Simulation summary

When monoclinic WMo2S2Se4 (Cm) is calculated with HSE06+D3(BJ), the theoretical smallest valence-to-conduction band gap at the same k-point is 1.861 eV.